Computed values

4H-SiC (space group P63mc), Co on C's site, 4H polytype, quasi-cubic (k) C site, charge -1, Co relaxed off the site, like an interstitial beside a vacancy, no free-carrier scattering, 1e20 defects/cm³
functional: HSE06 (partly with r2SCAN force constants) + T-matrix and Boltzmann transport
remark: the same calculation in r2SCAN missed its lab check on dopants that give free carriers; the defect's scattering is probably a little low; from a small supercell, whose images affect the defect strongly
lattice thermal conductivity at 300 K (perpendicular to c): 156 W/(m K)
lattice thermal conductivity at 300 K (along c): 149 W/(m K)

alpha-aluminum(III) oxide (space group #167), S at the O position (S_O), neutral, averaged over directions
functional: r2SCAN + T-matrix and Boltzmann transport
remark: this method missed its lab check
lattice thermal conductivity at 300 K (1e17 defects/cm³): 39.5 W/(m K)
lattice thermal conductivity at 300 K (1e18 defects/cm³): 39.4 W/(m K)
lattice thermal conductivity at 300 K (1e19 defects/cm³): 38.7 W/(m K)
lattice thermal conductivity at 300 K (1e20 defects/cm³): 33.6 W/(m K)
lattice thermal conductivity at 300 K (1e21 defects/cm³): 20.9 W/(m K)